Computed values

Compound & System & Theory & Remark & Result \\
\hline
bond-breaking step that turns adsorbed Si$_2$Cl$_6$ into adsorbed SiCl$_2$SiCl$_3$ plus chlorine adatom on Co/Si-terminated CoSi(100) & - & RPBE//rev-vdW-DF2 & the reactant is unbound in this method, so this means little & transition-state energy relative to the adsorbed reactant 0.09 eV \\
the reaction Al(C2H5)3Cl* → Al(C2H5)3* + Cl* on Al/Rh-terminated RhAl(110) & - & optB88-vdW//rev-vdW-DF2 & the same calculation in rev-vdW-DF2 missed its lab check; the barrier may be too low, as DFT didn't follow the whole path & transition-state energy relative to the adsorbed reactant 0.32 eV \\
the reaction NHNH* → NHN* + H* on Ni(111) & - & r2SCAN+rVV10//rev-vdW-DF2 & the same calculation in rev-vdW-DF2 missed its lab check & transition-state energy relative to the adsorbed reactant 1.14 eV; transition-state energy referenced to the vapor-phase reactant -1.14 eV \\
reaction CNH* → NH* + C* on Ni/Si-terminated NiSi(010) (axes b < a < c) & - & r2SCAN+rVV10//rev-vdW-DF2 & the same calculation in rev-vdW-DF2 missed its lab check & transition-state energy relative to the adsorbed reactant 1.13 eV \\
the reaction CH2CH2I* → C2H4* + I* on Ir(111) & - & RPBE//rev-vdW-DF2 & - & transition-state energy relative to the adsorbed reactant 0.13 eV \\
bond scission in SiHI$_3$* yielding SiHI$_2$* + I* on hexagonal MoSi$_2$(10$\bar{1}$1) terminated by Si atoms & - & rev-vdW-DF2 & this method missed its lab check; the saddle is mainly another motion than the bond's breaking; further bonds break past the saddle & transition-state energy relative to the adsorbed reactant 0.12 eV; transition-state energy referenced to the vapor-phase reactant -0.58 eV \\
bond-breaking step that turns adsorbed CH$_3$C(N)NH$_2$ into adsorbed CH$_3$C(N)NH plus hydrogen adatom on Al/Co-terminated CoAl(110) & - & optB88-vdW//rev-vdW-DF2 & the same calculation in rev-vdW-DF2 missed its lab check & transition-state energy relative to the adsorbed reactant 1.00 eV \\
reaction Ru(PhEt)(chd)* → Ru(cyclo[C(CHCH3)CHCHCHCHCH])(chd)* + H* on Ru(0001) precovered with 10.1 H per nm² & 1.59 nm² cell, PhEt: ethylbenzene, chd: 1,3-cyclohexadiene & optB88-vdW//rev-vdW-DF2 & the same calculation in rev-vdW-DF2 missed its lab check on clean surfaces' barriers; the search may have missed a lower arrangement of the layer & transition-state energy relative to the adsorbed reactant 0.42 eV; coverage-induced shift of the transition-state energy from its clean-surface value, both relative to the gas phase 0.37 eV \\